With HSE06, we obtain for F on O's site in amorphous In-Ga oxide (In:Ga = 1:2) (remark: a learned potential made the glass; not checked against measurements) a standard deviation over sites of the Fermi level, counted upwards from the conduction band minimum, at which the ion takes two electrons and parts into a neutral O vacancy and a distant ion (charge +1) of 0.27 eV.